DFT results

r2SCAN predicts that Pb3GeSn2 [#156] (under 2 GPa) has an electronic density of states near the Fermi level (within about 0.2 eV) of 0.161 states/eV per atom.

PBEsol predicts that Fe2P-type Pt2Ge [P-62m] (+2.25% uniaxial strain along [1-100], other dimensions held) has a calculated E_gap of 0.0 eV.

GFN1-xTB (tight binding) predicts that TiO2(B) [C2/m] (+2% uniaxial strain along [010]) (remark: doubtful) has a harmonic average of the effective mass of holes over crystal directions of 4.344 m_0. Experimentally, unstrained TiO2 (anatase, I41/amd) has a hole mass of 0.8 m_e.

r2SCAN predicts that GaInPSb [#160] (under 3 GPa) has an incompressibility of 74 GPa.

HSE06+D3(BJ) gives K2WCl6 [Fm-3m] a calculated E_gap of 0.0 eV.

LDA predicts that AlCl3 [#148] has a calculated minimum direct band gap of 5.000 eV.

GW (G0W0 from PBE) gives Mg2SiO4 [#139] (under 2.5 GPa) a calculated E_gap of 5.9 eV. In experiments on Mg2SiO4 (forsterite, Pnma) at ambient pressure, the band gap is 8.4 eV (single crystal).

PBEsol gives Sn2CGe [#25] (under 1.5 GPa) a cell volume per atom of 21 A^3/atom.

PBEsol predicts that ZrAu2CaS4 [#7] has an average nearest-neighbor distance at the 5-coordinate Au site of 2.745 Å.

PBE predicts that SnHfO4 [#65] (uniaxial [100] strain of +3%, laterally clamped) has an avg. NN distance r_NN of 2.101 Å, a shortest Sn nearest-neighbour distance of 2.096 Å and a longest Sn bond length in the first coordination shell of 2.171 Å.

PBE gives Zn2CdO3 [#156] (-1% (0001) biaxial strain) a cell volume per atom of 14 A^3/atom.

r2SCAN predicts that WTeMo2O12 [P4] (remark: doubtful) has a conduction-band effective mass of 0.26 m_0.

vdW-DF-cx predicts that Zr3WSi2Ge2 [#6] (lattice fixed to that of WTi3Si2Ge2) has an electronic density of states near the Fermi level (within about 0.2 eV) of 0.568 states/eV per atom.

PBE gives NiPtCo6Fe6 [#99] a cell volume per atom of 12 A^3/atom.

rSCAN predicts that Ti2N [R-3m] has an electronic density of states near the Fermi level (within about 0.2 eV) of 0.809 states/eV per atom and an average band velocity magnitude at E_F of 3.027 10⁵ m/s.

PBEsol predicts that Zn4Mg3O7 [#160] (ordered, space group R3m, 29% unlike pairs) has a conduction-band effective mass of 0.23 m_0.

PBE predicts that LaSm [#123] has a net magnetization of 3.2 Bohr magnetons per atom.

r2SCAN gives MoCr6O12 [#148] a maximum local spin moment of 2.920 μB.

revPBE predicts that Ge3Si2C [#156] (-1.5% biaxial strain parallel to (0001), zero out-of-plane strain) has a calculated E_gap of 0.0 eV.

PBEsol gives Mn3Ru3AsP2 [P-6] (on the lattice of Mn3Ni3AsP2) an avg. NN distance r_NN of 2.271 Å and an average nearest-neighbor distance at the 4-coordinate Ru site of 2.252 Å.

PBEsol predicts that MoVH [#8] has a calculated E_gap of 0.0 eV.

PBE predicts that InCsO2 [#194] (under 16 GPa) has a calculated minimum direct band gap of 2.503 eV.

LDA gives SnHgPb4S6 [#164] a calculated E_gap of 0.4 eV.

AM05 predicts that W3Ag [P2/m] has a calculated E_gap of 0.0 eV.